Cd substituting for In in Ba5InSi2 (space group Fmmm) (1 in 4) was studied in GGA-PBEsol, where its electronic density of states near the Fermi level (within about 0.4 eV) equals 0.892 states/eV per atom. Within r2SCAN+SOC, Sc4Sb3Se (space group Cmmm) is found to have an electronic density of states near the Fermi level (within about 0.4 eV) of 0.333 states/eV per atom. Within HISS, Sb substituting for Nb (SbNb) in NiAs-type niobium monosulfide (space group P63/mmc, no. 194) (1 out of 24) is found to have an electronic density of states near the Fermi level (within about 0.4 eV) of 0.456 states/eV per atom. Within AM05, Mo substituting for Pd (MoPd) in palladium diselenide (PdSe2) (space group Pa-3, no. 205) (1 out of 8) is found to have an electronic density of states near the Fermi level (within about 0.4 eV) of 0.580 states/eV per atom. Within GGA-PBEsol, Ba2IrNiO6 (space group Fm-3m) (remark: doubtful: the moment doesn't fit the electron count, so bands are partly filled on this k-mesh) is found to have an electronic density of states near the Fermi level (within about 0.4 eV) of 0.502 states/eV per atom, a spin polarization ratio near the Fermi energy of 5.43 % and a highest spin moment of any atom of 1.651 μB. HfCrSi (space group Pnma, no. 62) was studied in GGA-PBEsol, where its electronic density of states near the Fermi level (within about 0.4 eV) equals 0.702 states/eV per atom. Br substituting for Se (Br_{Se}) (next to 3 Ta) in a sheet of VTaCSe2 (25% Br doping) was studied in r²SCAN, where its electronic density of states near the Fermi level (within about 0.4 eV) equals 0.342 states/eV per atom. Pt substituting for Co (site 5 of 8) in Co8NiAg (space group P3m1) (12.5% Pt) was studied in HSE (remark: doubtful: the run may have ended in a false, metastable or unconverged electronic or spin state), where its electronic density of states near the Fermi level (within about 0.4 eV) equals 0.302 states/eV per atom, its spin polarization ratio near the Fermi energy equals -23.17 %, its net spin magnetisation per cell equals 15.6 μB and its highest spin moment of any atom equals 2.293 μB. Within GGA-PBEsol, a neutral Ca vacancy defect (VCa) in CaScS2 (space group R-3m, no. 166) (28-site supercell) is found to have an electronic density of states near the Fermi level (within about 0.4 eV) of 0.369 states/eV per atom. Ni substituting for Pt (NiPt) (next to 5 Al and 7 Pt) in Pt5Al3 (space group Pbam, no. 55) (1 out of 20) was studied in optB88-vdW, where its electronic density of states near the Fermi level (within about 0.4 eV) equals 0.301 states/eV per atom. Within optB88-vdW, BaFeN3 (space group P-1, no. 2) is found to have an electronic density of states near the Fermi level (within about 0.4 eV) of 0.338 states/eV per atom, a spin polarization ratio near the Fermi energy of -27.49 % and a highest spin moment of any atom of 0.238 μB. Within DFT-LDA, Ir substituting for Zr (IrZr) in CdI2-type zirconium ditelluride (1 out of 9) is found to have an electronic density of states near the Fermi level (within about 0.4 eV) of 0.316 states/eV per atom.